Calculated properties

[PET-OMAD-S (machine-learned potential)] Sn2GeSe3 in P-3m1: E_form = -0.37 eV atom⁻¹
[GGA-PBEsol] trigonal Al2GaIn3N6 in P3m1, (11-20) plane strained biaxially by -1.2%: perpendicular strain ε⊥ along the (11-20) normal = 1.024 %